DFT results

| formula | space group | case | method | calculated min. direct gap [eV] |
|---|---|---|---|---|
| Hg7Sb2OF14 | P1 | no spin | r2SCAN | 1.83 |